Simulation summary

DD-PBE0 on HSE06 geometries predicts that the Y-Ta pair (Y_Hf–Ta_Hf) in polar orthorhombic hafnia (Pca21, no. 29) (charge -1, spin 1/2, about C1 symmetry, nucleus: O with 3 Hf at 2.13 to 2.25 Å and 1 Ta at 2.14 Å, 2.14 Å from the atom with the most spin) (remark: the electron may be partly the host's own; the sign means little, as η is near 1) has a quadrupole coupling eQVzz/h of ¹⁷O of 1.02 MHz. r²SCAN on HSE06 geometries predicts that the Ga-F pair (Ga_Zr–F_O) in monoclinic zirconium dioxide (P21/c, no. 14) (charge +1, spin 1/2, on the O site with 3 Zr at a mean 2.09 Å, about C1 symmetry, nucleus: O with 1 Ga at 1.90 Å and 2 Zr at 2.10 to 2.15 Å, 2.67 Å from the atom with the most spin) (remark: a lower, rearranged state exists) has a quadrupole coupling eQVzz/h of ¹⁷O of -2.98 MHz and a net spin on the atom (in its Voronoi cell) of 0.055 electrons.